{"formula": "PtSnTeSSe₂", "case": "neutral tin-on-tellurium antisite defect in a sheet, 36-atom supercell", "xc": "HSE06", "remark": "doubtful", "electron affinity (EA) [eV]": 4.19}
{"formula": "Sn₃SeS₅", "sg": "No. 146", "case": "freestanding sheet, 1 ML", "xc": "HSE06", "theoretical VBM–CBM gap [eV]": 2.17}
{"formula": "ordered SnSe₀.₅Te₀.₅", "sg": "No. 166", "case": "iodine substituting for tellurium, 12.5% I doping", "xc": "PBE", "theoretical energy gap between occupied and unoccupied states [eV]": 0.000}
{"formula": "ZrS2", "sg": "P21/c", "case": "(001) surface, 12.4 Å film", "xc": "PBE", "theoretical VBM–CBM gap [eV]": 1.03, "measured": "bulk ZrS2 (P-3m1): band gap 1.82 eV"}
{"formula": "GeSiO4", "sg": "C2221", "xc": "r2SCAN", "G_H [GPa]": 32.73, "Young's modulus (Voigt–Reuss–Hill average) [GPa]": 62.71}
{"formula": "C40 VSi2", "sg": "P6222", "case": "Ge substituting for Si, 5.56% Ge", "xc": "vdW-DF-C09", "density of electronic states g(E) within roughly 0.4 eV on either side of the Fermi level [states/eV per atom]": 0.459}
{"formula": "InAlSc₄N₆", "sg": "No. 65", "xc": "r2SCAN", "remark": "doubtful", "average electronic part of the relative permittivity": 8.405}
{"formula": "B33 NiZr", "case": "(001)-oriented surface, 10.0 Å thick film", "xc": "LDA", "theoretical VBM–CBM gap [eV]": 0.00, "measured": "bulk NiZr (CrB type, Cmcm): band gap 0 eV (a metal, no gap)"}
{"formula": "ordered AlAs₀.₅Sb₀.₅", "sg": "No. 160", "case": "(112̄0)-oriented surface, 6.3 Å thick film", "xc": "HSE06", "electron affinity (EA) [eV]": 5.01}
{"formula": "spinel Co₃S₄", "xc": "PBEsol", "density of electronic states g(E) within roughly 0.4 eV on either side of the Fermi level [states/eV per atom]": 0.653}
{"formula": "BaNaP", "sg": "No. 189", "case": "(101̄0)-oriented surface, 13.6 Å thick film", "xc": "PBE", "ionization potential (IP) [eV]": 2.37}
{"formula": "TaCuS₃", "sg": "No. 62", "case": "(001)-oriented surface, 5.8 Å thick film", "xc": "AM05", "electron affinity (EA) [eV]": 5.00}